At the DFT-PBE level, As1 Ba2 Bi1 Cd2 F2 (P4mm) (+0.5% biaxial strain in the (001) plane) shows a (001) out-of-plane strain of -0.581 %.
According to DFT-PBE, tetragonal CaTiO3 (-1% biaxial strain in the (001) plane) has a (001) out-of-plane strain of 0.649 %.
At the DFT-PBE level, ordered Mg0.5Zn0.5F2 (P-42_1m) (+1% biaxial strain in the (001) plane) shows a (001) out-of-plane strain of -0.768 %.
According to DFT-PBEsol, N2 Sr2 Zn1 (I4/mmm) (-1% biaxial strain in the (001) plane) has a (001) out-of-plane strain of 0.456 %.